Computed values

Calculations on Cu6CrO8 (space group Fm-3m) (temperature: 300) with Boltzmann equation in r2SCAN+U (remark: without scattering by spins) yield a r2SCAN+U BTE lattice thermal conductivity κ_lat at 300 K, averaged over x, y and z of 11.94 W m-1 K-1, a r2SCAN+U BTE phonon thermal conductivity κ_ph in the direction of poorest heat conduction at 300 K of 11.94 W m-1 K-1 and a r2SCAN+U Boltzmann-transport phonon thermal conductivity anisotropy factor (highest/lowest direction) at T = 300 K of 1.00.
Calculations on brannerite-type magnesium metavanadate (temperature: 300) with Boltzmann equation in r2SCAN+U yield a r2SCAN+U BTE lattice thermal conductivity κ_lat at 300 K, averaged over x, y and z of 5.42 W m-1 K-1, a smallest principal value of the r2SCAN+U lattice thermal conductivity tensor at 300 K of 3.53 W m-1 K-1, a lattice thermal conductivity anisotropy κ_max/κ_min at 300 K (r2SCAN+U) of 2.19, an average frequency-normalised phonon broadening at 300 K at the r2SCAN+U level of 3.3 % and a coherence fraction κ_C/κ_L at 300 K (r2SCAN+U, BTE) of 9.99 %.
Calculations on MgFeVMo3O14 (space group P1) (temperature: 300, grain: 50) with Boltzmann equation in r2SCAN+U (remark: without scattering by spins) yield a r2SCAN+U BTE lattice thermal conductivity κ_lat at 300 K, averaged over x, y and z of 1.04 W m-1 K-1, a r2SCAN+U BTE phonon thermal conductivity κ_ph in the direction of poorest heat conduction at 300 K of 0.81 W m-1 K-1, a r2SCAN+U Boltzmann-transport phonon thermal conductivity anisotropy factor (highest/lowest direction) at T = 300 K of 1.68 and an orientationally averaged lattice contribution to the thermal conductivity for a crystallite size of 50 nm at 300 K (DFT+U, r2SCAN functional) of 1.0 W m-1 K-1.
Calculations on ScVO3 (space group Ibca) (temperature: 300) with Boltzmann equation in r2SCAN+U (remark: without scattering by spins) yield a r2SCAN+U BTE lattice thermal conductivity κ_lat at 300 K, averaged over x, y and z of 16.12 W m-1 K-1, a r2SCAN+U BTE phonon thermal conductivity κ_ph in the direction of poorest heat conduction at 300 K of 14.95 W m-1 K-1 and a r2SCAN+U Boltzmann-transport phonon thermal conductivity anisotropy factor (highest/lowest direction) at T = 300 K of 1.12.
With Boltzmann equation in r2SCAN+U, we obtain for Cu5O2(PO4)2 (space group P-1) (temperature: 300) (remark: without scattering by spins) a r2SCAN+U BTE lattice thermal conductivity κ_lat at 300 K, averaged over x, y and z of 1.46 W m-1 K-1, a smallest principal value of the r2SCAN+U lattice thermal conductivity tensor at 300 K of 0.93 W m-1 K-1 and a lattice thermal conductivity anisotropy κ_max/κ_min at 300 K (r2SCAN+U) of 2.09.
Calculations on NaGaW2O8 (space group C2/c) (temperature: 300) with Boltzmann equation in r2SCAN+U yield a r2SCAN+U BTE lattice thermal conductivity κ_lat at 300 K, averaged over x, y and z of 4.52 W m-1 K-1, a r2SCAN+U BTE phonon thermal conductivity κ_ph in the direction of poorest heat conduction at 300 K of 2.50 W m-1 K-1, a r2SCAN+U Boltzmann-transport phonon thermal conductivity anisotropy factor (highest/lowest direction) at T = 300 K of 2.96, a mean relative phonon linewidth at 300 K (BTE, r2SCAN+U) of 1.94 % and a coherence fraction κ_C/κ_L at 300 K (r2SCAN+U, BTE) of 10.18 %.
Calculations on GdTa3O9 (space group P21/m) (temperature: 300) with Boltzmann equation in r2SCAN+U (remark: without scattering by spins) yield a r2SCAN+U BTE lattice thermal conductivity κ_lat at 300 K, averaged over x, y and z of 6.81 W m-1 K-1, a smallest principal value of the r2SCAN+U lattice thermal conductivity tensor at 300 K of 4.99 W m-1 K-1 and a lattice thermal conductivity anisotropy κ_max/κ_min at 300 K (r2SCAN+U) of 1.69.